DFT results

At the HSE06-D3(BJ)//r²SCAN+rVV10 level, a neutral Sn atom on Si's site in H-covered Si(001)-2×1, strained by +3.0% in its plane (2.51 nm² cell) (remark: r2SCAN+rVV10 missed its lab check) shows an E_seg, 9th → 6th layer (negative if favorable) of -0.01 eV.